DFT results

Calculations on Hg$_{2}$(HF$_{2}$)F·2H$_{2}$O (space group Cmmm) with r²SCAN+D4 yield a heat of formation of -1.15 eV per atom.

Calculations on AgHgAuS2 (space group P21/m) with r²SCAN+rVV10 yield a heat of formation of -0.14 eV per atom.

Calculations on V$_{2}$Pd (space group P4/nmm) with GGA-PBEsol yield a heat of formation of -0.19 eV per atom.

Calculations on CsNi$_{2}$P$_{2}$ (space group I4/mmm) with r2SCAN meta-GGA yield a heat of formation of -0.58 eV per atom.